Simulation summary

## diffusion of the pair of substitutional Sn and a vacancy on Al sites along the Σ3 (111)[1-10] symmetric tilt grain boundary in CsCl-type IrAl
r2SCAN results
remark: not checked against measurements
E_segr vs the same defect in bulk IrAl (<0 = bound): -0.41 eV